formula	symmetry	method	static index of refraction (electronic only)	high-frequency relative permittivity	n at 589 nm	long-wavelength birefringence	Δn(589 nm)	Abbe number	experimental value
K₂TiSi₆O₁₅	Cc, No. 9	r2SCAN shifted to the HSE06 gap	1.59	2.54	1.61	0.015	0.016	49	K2TiSi6O15 (davanite, P-1): refractive index = 1.66 (at 589 nm, least principal value)